DFT results

1. NaCePu2S4 [P2/m]: r2SCAN meta-GGA states at the Fermi level per eV per atom of its element (Ce 5d) 0.23, states at the Fermi level per eV per atom of its element (Ce 4f) 0.24, states at the Fermi level per eV per atom of its element (Pu 6d) 0.18, states at the Fermi level per eV per atom of its element (Pu 5f) 1.30, states at the Fermi level per eV per atom of its element (S 3p) 0.030
2. BaAg₃Si₂ [#12]: r2SCAN meta-GGA states at the Fermi level per eV per atom of its element (Ba 5d) 0.59, states at the Fermi level per eV per atom of its element (Ag 4d) 0.11, states at the Fermi level per eV per atom of its element (Si 3p) 0.77
3. Ba₃Rh₂Sn₂ [#57]: r2SCAN meta-GGA states at the Fermi level per eV per atom of its element (Ba 5d) 0.36, states at the Fermi level per eV per atom of its element (Rh 4d) 0.54, states at the Fermi level per eV per atom of its element (Sn 5s) 0.015, states at the Fermi level per eV per atom of its element (Sn 5p) 0.73
4. HfTi₃Bi₃ [#148]: r2SCAN meta-GGA states at the Fermi level per eV per atom of its element (Hf 5d) 0.62, states at the Fermi level per eV per atom of its element (Ti 3d) 0.59, states at the Fermi level per eV per atom of its element (Bi 6s) 0.016, states at the Fermi level per eV per atom of its element (Bi 6p) 0.17
5. AgMn₄O₈ [#12]: r2SCAN+U states at the Fermi level per eV per atom of its element (Ag 4d) 0.13, states at the Fermi level per eV per atom of its element (Mn 3d) 0.25, states at the Fermi level per eV per atom of its element (O 2p) 0.16
6. ordered Ba₂.₅Sr₀.₅Zn₂ [#123]: r2SCAN meta-GGA states at the Fermi level per eV per atom of its element (Ba 5d) 0.94, states at the Fermi level per eV per atom of its element (Sr 4d) 0.75, states at the Fermi level per eV per atom of its element (Zn 3d) 0.005
7. Sr₂Ag₇In₁₂ [#174]: r2SCAN meta-GGA states at the Fermi level per eV per atom of its element (Sr 4d) 0.38, states at the Fermi level per eV per atom of its element (Ag 4d) 0.055, states at the Fermi level per eV per atom of its element (In 5s) 0.10, states at the Fermi level per eV per atom of its element (In 5p) 0.39
8. MgPd3Au [C2/c]: r2SCAN meta-GGA states at the Fermi level per eV per atom of its element (Pd 4d) 0.33, states at the Fermi level per eV per atom of its element (Au 5d) 0.12
9. Mg₄ZnGa₂ [#166]: r2SCAN meta-GGA states at the Fermi level per eV per atom of its element (Zn 3d) 0.011, states at the Fermi level per eV per atom of its element (Ga 4s) 0.040, states at the Fermi level per eV per atom of its element (Ga 4p) 0.77
10. Rh₃Pd₂Ga₃ [#71]: r2SCAN meta-GGA states at the Fermi level per eV per atom of its element (Rh 4d) 0.91, states at the Fermi level per eV per atom of its element (Pd 4d) 0.73, states at the Fermi level per eV per atom of its element (Ga 4s) 0.043, states at the Fermi level per eV per atom of its element (Ga 4p) 0.17
11. Zr₂Cu₅Zn₅ [#47]: r2SCAN meta-GGA states at the Fermi level per eV per atom of its element (Zr 4d) 0.91, states at the Fermi level per eV per atom of its element (Cu 3d) 0.080, states at the Fermi level per eV per atom of its element (Zn 3d) 0.008
12. PtAuIn2 [P-3m1]: r2SCAN meta-GGA states at the Fermi level per eV per atom of its element (Pt 5d) 0.18, states at the Fermi level per eV per atom of its element (Au 5d) 0.062, states at the Fermi level per eV per atom of its element (In 5s) 0.085, states at the Fermi level per eV per atom of its element (In 5p) 0.45